DFT results

Q: What does r²SCAN give for cubic ordered Ba₀.₅Sr₀.₅Hf₀.₅Ti₀.₅O₃ [F4̄3m] (remark: doubtful)?
A: The direction-averaged hole mass m_h (harmonic mean) is 1.223 m_e.

Task: estimate the GGA-PBE result for trigonal Cs₂Pb₂Sn₂O₇ [P3̄] (remark: doubtful).
Answer: direction-averaged hole mass m_h (harmonic mean) 4.667 m_e